Calculations on GaB3N2Sb2 [Pmm2] with MACE-MPA-0 (machine-learned potential) (remark: doubtful: it includes the strain energy of another functional's geometry) yield a formation energy of 0.43 eV per atom. With r2SCAN, we obtain for Li3AuCl4 [I4/mmm] (remark: doubtful: it includes the strain energy of another functional's geometry) a formation energy of -1.51 eV per atom. Calculations on WMoIrPt [Pmm2] with LAK (remark: doubtful: it includes the strain energy of another functional's geometry) yield a formation energy of -0.29 eV per atom. With optB88-vdW, we obtain for Ba4Y2ScGaSe10 [Cm] (remark: doubtful: it includes the strain energy of another functional's geometry) a formation energy of -2.01 eV per atom. Calculations on TaNbW4 [F-43m] with LDA (remark: doubtful: it includes the strain energy of another functional's geometry) yield a formation energy of 0.14 eV per atom. Calculations on Sn2CGe [Pmm2] with PET-OMAD-S (machine-learned potential) yield a formation energy of 0.58 eV per atom. With SCAN, we obtain for SnCdO2 [P4mm] (remark: doubtful: it includes the strain energy of another functional's geometry) a formation energy of -1.10 eV per atom. Calculations on Cd2SSe [R3m] (R3m order with 38% unlike pairs) with SevenNet-l3i5 (machine-learned potential) yield a formation energy of -0.63 eV per atom. With LDA, we obtain for MgZn3S4 [Pm-3m] a formation energy of -0.86 eV per atom. Calculations on Hf4Ti4Si5 [Cmmm] with MACE-MPA-0 (machine-learned potential) (remark: doubtful: it relaxed to a cell whose proportions differ from the given one's by over 8%) yield a formation energy of -0.32 eV per atom. Calculations on K6ZnS4 [P63mc] with r2SCAN+D3(BJ) (remark: doubtful: it includes the strain energy of another functional's geometry) yield a formation energy of -1.36 eV per atom. Calculations on SrPbHf2S6 [Amm2] with PBEsol yield a formation energy of -1.48 eV per atom.